DFT results

The (110) surface of WCoPt (Imm2) (10.9 Å film) was studied in HSE06, where its computed E_gap equals 0.00 eV.

Within HSE06, a (10-11) film of La3Y2 (about 9 Å thick ({733} on the underlying cubic axes)) is found to have a computed E_gap of 0.00 eV.